Computed values

diamond-cubic Ge (Fd-3m) with 3.12% of its atoms replaced by Ti (1.4×10²¹ cm⁻³), periodic array of neutral dopants, at the undoped r2SCAN lattice, no spin-orbit coupling, conduction band edge taken at L | HSE06 on r2SCAN geometries (remark: not checked against measurements) | ⟨E⟩ − E_VBM of the lowest Ti d conduction-band level: 1.54 eV | lower edge of the lowest Ti d band in the conduction band relative to the VBM: 1.10 eV | upper edge of the lowest Ti d resonance inside the conduction band, referenced to the VBM: 1.89 eV | filling fraction of the lowest-lying Ti d state in the conduction band: 0.0 % | percentage of the lowest Ti d level in the conduction band residing on Ti: 56 %
Ti_Ge-doped rutile-type GeO2 (P42/mnm) at 4.17% Ge-site occupancy (1.5×10^21 cm^-3), periodic array of neutral dopants, at the undoped r2SCAN lattice, no spin-orbit coupling | r²SCAN (remark: not checked against measurements) | ⟨E⟩ − E_VBM of the lowest Ti d conduction-band level: 2.69 eV | lower edge of the lowest Ti d band in the conduction band relative to the VBM: 2.68 eV | upper edge of the lowest Ti d resonance inside the conduction band, referenced to the VBM: 2.70 eV | filling fraction of the lowest-lying Ti d state in the conduction band: 0.0 % | percentage of the lowest Ti d level in the conduction band residing on Ti: 85 %